sillimanite (Al2SiO5) in Pnma, Mg on Al's site, site 4a at 0 0 0 / DD-RSH-CAM (remark: further charges may be stable) / ε(0/−) − Ev: 3.01 eV / Ec − ε(0/−): 6.54 eV